Crystal  Symmetry  System  Method  Remark  Result  expt.
HfNb2 (11-20)  P-3m1, trigonal  film thickness 7.1 Å  r2SCAN+rVV10  -  density of states N(E) averaged over approximately EF ± 0.2 eV 1.377 states/eV per atom  -
L12 MnNi3  -  -  PBEsol  -  density of states N(E) averaged over approximately EF ± 0.2 eV 1.122 states/eV per atom; spin polarization near EF 10.21 %; maximum spin magnetic moment on a single atom 3.059 μB  ordered moment = 3.2 μB (for Mn, ordered alloy)
tetrataenite (FeNi)  -  (110) face, film thickness 3.6 Å  PBE  -  density of states N(E) averaged over approximately EF ± 0.2 eV 1.030 states/eV per atom; spin polarization near EF -69.44 %; maximum spin magnetic moment on a single atom 2.905 μB  -
Al2Ba3Si2  -  slab cut parallel to the (010) plane, with a thickness of about 10 Å  PBE  -  density of states N(E) averaged over approximately EF ± 0.2 eV 0.727 states/eV per atom  -
caesium  -  slab cut parallel to the (110) plane, with a thickness of about 8 Å  PBEsol  -  density of states N(E) averaged over approximately EF ± 0.2 eV 1.190 states/eV per atom  -
molybdenum(IV) oxide  -  slab cut parallel to the (100) plane, ~9 Å thick, outermost O replaced by S  PW91  -  density of states N(E) averaged over approximately EF ± 0.2 eV 0.400 states/eV per atom; spin polarization near EF -1.71 %; maximum spin magnetic moment on a single atom 1.557 μB  -
AlBi2In (11-20)  R-3m, rhombohedral  film thickness 8.5 Å  rev-vdW-DF2  -  density of states N(E) averaged over approximately EF ± 0.2 eV 0.562 states/eV per atom  -
S8TaW3  Cm, monoclinic  two-dimensional structure, layer count 2  optB86b-vdW  -  density of states N(E) averaged over approximately EF ± 0.2 eV 0.315 states/eV per atom  -
HfSi2Ti (110)  Pmc21, orthorhombic  film thickness 9.0 Å  r2SCAN+SOC  -  density of states N(E) averaged over approximately EF ± 0.2 eV 0.681 states/eV per atom  -
C2NbTa (11-20)  P-6m2, hexagonal  film thickness 5.5 Å  LDA  -  density of states N(E) averaged over approximately EF ± 0.2 eV 0.277 states/eV per atom  -
AlCNbTi (11-20)  P-6m2, hexagonal  film thickness 6.1 Å  PBEsol  -  density of states N(E) averaged over approximately EF ± 0.2 eV 0.662 states/eV per atom  -
AgAl  R-3m  -  r2SCAN+SOC  -  density of states N(E) averaged over approximately EF ± 0.2 eV 0.333 states/eV per atom  -
FeB-type TiSi  Pnma  (100) surface, 6.5 Å film  LDA  doubtful  density of states N(E) averaged over approximately EF ± 0.2 eV 0.594 states/eV per atom  -
Cd3Sc (0001)  P63/mmc, hexagonal  film thickness 4.8 Å  PBEsol  -  density of states N(E) averaged over approximately EF ± 0.2 eV 1.205 states/eV per atom  -
1T-TaS2  P-3m1  sheet, 4 layers  LDA  -  density of states N(E) averaged over approximately EF ± 0.2 eV 0.470 states/eV per atom  -
TiAg3  Pm-3m  (111) surface, 4.7 Å film  LDA  -  density of states N(E) averaged over approximately EF ± 0.2 eV 1.242 states/eV per atom; spin polarization near EF 51.97 %; maximum spin magnetic moment on a single atom 1.025 μB  -